When Be on Ga's site next to interstitial F in wurtzite GaN (space group P63mc) (charge -1, Cs symmetry, local vibrational mode: the 7th highest of 7, in a phonon gap) is calculated with DFT-r2SCAN, the share of the mode's kinetic energy (on a Ga 2.50 Å from the defect's F) is 0.03 and the angle of the motion from the c axis (for the defect's Be) is 62 degrees. We ran DFT-r2SCAN on Li on Ga's site next to Si on Ga's site in beta-Ga2O3 (space group C2/m) (charge +1, at a 4-fold site of Ga, C1 symmetry, local vibrational mode: the 2nd highest of 3, mainly a stretch of O-Si) (remark: may lie within the host's longitudinal optical band) and found that its share of the mode's kinetic energy (on an O 1.66 Å from the defect's Si) is 0.43, its share of the mode's kinetic energy (on the defect's Si) is 0.32 and its share of the mode's kinetic energy (on an O 1.68 Å from the defect's Si) is 0.07. We ran DFT-r2SCAN on an Al–N defect pair (Al_C–N_C) in C (space group Fd-3m, #227) (charge -2, Cs symmetry, local vibrational mode: the only one) and found that its share of the mode's kinetic energy (on the defect's N) is 0.52, its share of the mode's kinetic energy (on a C 1.36 Å from the defect's N, the higher in share of 2 such) is 0.23, its share of the mode's kinetic energy (on a C 1.36 Å from the defect's N, the lower in share of 2 such) is 0.22 and its angle of the motion from a ⟨110⟩ direction (for the defect's N) is 0 degrees. When a N–H defect pair (N_O–H_i) in Cu2O (copper oxide) (space group Pn-3m, #224) (charge 0, Cs symmetry, local vibrational mode: the 4th highest of 5, in a phonon gap) is calculated with DFT-r2SCAN (remark: the structure may be metastable in r2SCAN), the share of the mode's kinetic energy (on the defect's N) is 0.44, the share of the mode's kinetic energy (on a nearby O, the highest in share of 5 such) is 0.15, the share of the mode's kinetic energy (on a nearby O, the 2nd highest in share of 5 such) is 0.15, the share of the mode's kinetic energy (on a nearby O, the 3rd highest in share of 5 such) is 0.07, the share of the mode's kinetic energy (on a nearby O, the 4th highest in share of 5 such) is 0.07 and the share of the mode's kinetic energy (on a nearby O, the 5th highest in share of 5 such) is 0.06. We ran DFT-r2SCAN on Si on Ga's site next to Si on Ga's site in zinc-blende GaP (space group F-43m) (charge +1, C2v symmetry, local vibrational mode: the 5th highest of 6) (remark: may lie within the host's longitudinal optical band) and found that its share of the mode's kinetic energy (on the other of the defect's two Si) is 0.18, its share of the mode's kinetic energy (on one of the defect's two Si) is 0.18, its share of the mode's kinetic energy (on a P 2.32 Å from the defect's Si) is 0.15, its share of the mode's kinetic energy (on a P 2.28 Å from the defect's Si, the highest in share of 4 such) is 0.06, its share of the mode's kinetic energy (on a P 2.28 Å from the defect's Si, the 2nd highest in share of 4 such) is 0.06 and its share of the mode's kinetic energy (on a P 2.28 Å from the defect's Si, the 3rd highest in share of 4 such) is 0.06. When B on Ge's site next to interstitial F in diamond-cubic Ge (space group Fd-3m) (at the measured lattice, charge 0, Cs symmetry, local vibrational mode: the highest of 4, mainly a stretch of F-B) is calculated with DFT-r2SCAN, the share of the mode's kinetic energy (on the defect's B) is 0.69, the share of the mode's kinetic energy (on the defect's F) is 0.31 and the angle of the motion from a ⟨111⟩ direction (for the defect's B) is 10 degrees. When a Li–Li defect pair (Li_Zn–Li_i) in B4 ZnO (charge 0, Cs symmetry, local vibrational mode: the 6th highest of 8, in a phonon gap) is calculated with DFT-r2SCAN (remark: the structure may be metastable in r2SCAN), the share of the mode's kinetic energy (on an O 1.82 Å from the defect's Li) is 0.30, the share of the mode's kinetic energy (on a Zn 2.48 Å from the defect's Li) is 0.09, the share of the mode's kinetic energy (on the defect's Li with the longer distance to its nearest O) is 0.08, the share of the mode's kinetic energy (on an O 1.95 Å from the defect's Li, the higher in share of 2 such) is 0.08, the share of the mode's kinetic energy (on the defect's Li with the shorter distance to its nearest O) is 0.06 and the share of the mode's kinetic energy (on an O 1.81 Å from the defect's Li) is 0.06. We ran DFT-r2SCAN on a Ga–O defect pair (Ga_As–O_As) in cubic GaAs (charge +1, C1 symmetry, local vibrational mode: the highest of 2) (remark: the ground state's spin is unsure; the cell may be too small) and found that its share of the mode's kinetic energy (on the defect's O) is 0.92, its share of the mode's kinetic energy (on a Ga 1.98 Å from the defect's O) is 0.03, its share of the mode's kinetic energy (on a Ga 1.99 Å from the defect's O) is 0.03 and its angle of the motion from a ⟨110⟩ direction (for the defect's O) is 20 degrees.